Simulation summary

formula & space group & case & method & remark & result \\
\hline
MgTi₂O₄ & I4₁/a, No. 88 & - & r2SCAN+U & - & Mg–O nearest-neighbor distance 1.99 angstrom; Ti–O nearest-neighbor distance 2.00 angstrom \\
CaZn₂As₂ & P3̄m1, No. 164 & (101̄1) facet, terminated by Zn over As, from the bulk band edges & r2SCAN meta-GGA & - & CBM depth below vacuum 3.05 eV \\
CaSnO₃ & Pnma, No. 62 & Sb_Sn & r2SCAN with HSE06 band edges & further charges may be stable & number of unpaired electrons (q = +1) 0.00; number of unpaired electrons (q = 0) 1 \\
Cu₃Ga₃SiSe₈ & P4̄, No. 81 & Al_Si & r2SCAN with HSE06 band edges & - & acceptor ionization energy (0/-) 0.09 eV; E_CBM - E(0/-) 1.90 eV \\
HgCdS₂ & R3m, No. 160 & (011̄8) facet, terminated by HgS (out of HgCdS₂) over HgCdS₂, from the bulk band edges & HSE06 hybrid DFT & - & CBM depth below vacuum 5.35 eV \\
epsilon-In₂S₃ & - & P_S & r2SCAN with HSE06 band edges & further charges may be stable & E(3+/+) - E_VBM 0.98 eV; E_CBM - E(3+/+) 0.41 eV; E(+/-) - E_VBM 1.27 eV; E_CBM - E(+/-) 0.12 eV \\
Nb5B6 & Cmmm & (001) surface, ending in Nb2B4 over Nb3B2 and, on the other side, ending in Nb3B2 over Nb2B4 & r2SCAN meta-GGA & - & average surface energy of the two slab faces 3.90 J/m^2; mean tensile surface stress τ (in-plane average) 2.0 N/m \\
sapphire (Al₂O₃) & - & La_Al-Zn_Al associate & HSE06 hybrid DFT & the host may rearrange around La_Al–Zn_Al(+2) & E(2+/+) - E_VBM 0.39 eV; E_CBM - E(2+/+) 7.72 eV \\
YMgCu₄ & F4̄3m, No. 216 & (110) facet, terminated by YMgCu₂ over 2 Cu & r2SCAN meta-GGA & - & WF 3.36 eV \\
2H-MoS₂ & P6₃/mmc, No. 194 & Ag_Mo & HSE06 hybrid DFT & - & acceptor ionization energy (0/-) 0.59 eV; E_CBM - E(0/-) 0.86 eV; E(-/2-) - E_VBM 1.21 eV; E_CBM - E(-/2-) 0.24 eV \\
AgCuS & Pnma, No. 62 & F_S & r2SCAN with HSE06 band edges & - & E(+/-) - E_VBM 0.65 eV; E_CBM - E(+/-) 0.57 eV \\
InF₂ & C2/c, No. 15 & (111̄) facet, terminated by a half-occupied layer of In over F, from the bulk band edges & r2SCAN meta-GGA & - & ionization potential (IP) 5.57 eV \\
BaCaCr₂O₈ & P3̄m1, No. 164 & (0001) facet, terminated by a half-occupied layer of Ba over O, from the bulk band edges & r2SCAN meta-GGA & - & ionization potential (IP) 6.02 eV \\
Sc2Co3Ir & R-3m & (01-12) surface, ending in 2 Co over Sc and, on the other side, ending in Sc over CoIr & r2SCAN meta-GGA & - & average surface energy of the two slab faces 2.13 J/m^2; mean tensile surface stress τ (in-plane average) 1.9 N/m \\
Lu2ZnO4 & C2/m & (001) surface, ending in O over Lu, from the bulk band edges & HSE06 hybrid DFT & - & CBM depth below vacuum 2.74 eV \\
Sr₆Y₂Al₄O₁₅ & C2, No. 5 & (100) facet, terminated by O over SrYO and Al, from the bulk band edges & r2SCAN meta-GGA & - & CBM depth below vacuum -0.09 eV \\
CaMnIrGe2 & I-4m2 & (103) surface, ending in Ir over Ge & r2SCAN meta-GGA & - & WF 4.46 eV \\
MnSn₂F₆ & P3̄m1, No. 164 & - & r2SCAN+U+rVV10 & - & monolayer electron affinity χ 1.50 eV; M_tot (monolayer) 5 μB per formula unit; vertical distance between the top and bottom atoms of a layer 4.81 angstrom; layer strain upon isolation from the bulk -3.1 %; bulk layer spacing d 4.38 angstrom; shortest distance between atoms in adjacent layers 2.83 angstrom \\
ZrVSi & P4/nmm, No. 129 & (001) facet, terminated by Zr over Si & r2SCAN meta-GGA & - & magnetic moment within the atomic spheres of the uppermost V atoms 0.00 μB \\
InAt₂ & Pnna, No. 52 & - & r2SCAN+rVV10 & - & atomic volume 44.8 Å³/atom \\
BeGeAs₂ & I4̄2d, No. 122 & Sb_Ge, in the growth environment that most promotes this defect & r2SCAN with HSE06 band edges & - & E_form at the VBM (q = +1) 0.29 eV; E_form at the VBM (q = 0) 1.38 eV \\
BaGaSnH & P3m1, No. 156 & La_Ba, reservoirs: phases into which the host would decompose & r2SCAN with HSE06 band edges & - & E_form at the VBM (q = +1) 0.21 eV; E_form at the VBM (q = 0) 1.03 eV \\
HfTi₂Ni₄Sb₄ & I4̄2m, No. 121 & (001) facet, terminated by a half-occupied layer of Ni over Sb and, on the other side, terminated by a half-occupied layer of Ni over HfSb₂ & r2SCAN meta-GGA & - & average surface energy of the two slab faces 1.72 J/m^2; mean tensile surface stress τ (in-plane average) 0.9 N/m \\
monoclinic HfO2 & P21/c & C on O's site next to Ca on Hf's site & HSE06 hybrid DFT & the host may rearrange around C_O–Ca_Hf(+4) & metastable E(4+/3+) - E_VBM 3.11 eV; metastable E_CBM - E(4+/3+) 2.58 eV \\
Sr₂SnO₄ & Cmce, No. 64 & Al_Sn & r2SCAN with HSE06 band edges & further charges may be stable & number of unpaired electrons (q = 0) 1; number of unpaired electrons (q = -1) 0.00 \\
MgCdTe2 & P-4m2 & Te on Cd's site, in the growth that favours it most & r2SCAN+rVV10 with HSE06 band edges & further charges may be stable & defect formation enthalpy with the Fermi energy at midgap 1.64 eV \\
monoclinic LaTaO₄ & P2₁/c, No. 14 & V_Ta & r2SCAN with HSE06 band edges & - & number of unpaired electrons (q = 0) 1; number of unpaired electrons (q = -1) 0.00; number of unpaired electrons (q = -3) 0.00; number of unpaired electrons (q = -5) 0.00 \\
HgCdSeS & R3m & Li on Hg's site, in the growth that favours it most & r2SCAN+rVV10 with HSE06 band edges & - & defect formation enthalpy with the Fermi energy at midgap 0.29 eV \\
Ag₂GaBO₄ & I4̄, No. 82 & V_Ga, reservoirs: phases into which the host would decompose & r2SCAN with HSE06 band edges & - & E_form at the VBM (q = -2) 4.33 eV; E_form at the VBM (q = -3) 6.59 eV \\
PtSi₃P₂ & P1, No. 1 & O_P, at (0.94, 0.56, 0.6), Wyckoff 1a & r2SCAN with HSE06 band edges & - & zero-phonon line for hole capture in charge state 0 0.58 eV; lattice reorganization energy λ (h⁺ capture, initial q = 0) 0.21 eV; mean phonon energy of the q → q + 1 hole-capture transition with q = 0 28 meV; Huang–Rhys factor (lower bound) for hole capture in the 0 charge state 7.4; classical NMP hole-capture barrier (initial charge state 0) 0.16 eV; emission peak energy for radiative hole capture in charge state 0 0.37 eV \\
MgPd₅Te & P4/mmm, No. 123 & (100) facet, terminated by MgPd₂ over Pd₃Te and, on the other side, terminated by Pd₃Te over MgPd₂ & r2SCAN meta-GGA & - & average surface energy of the two slab faces 1.28 J/m^2; mean tensile surface stress τ (in-plane average) 1.1 N/m \\
Sc₂CrFe₃ & P6₃/mmc, No. 194 & V_Sc⁰, in the scandium-rich limit & r2SCAN meta-GGA & - & ΔE_f 3.15 eV \\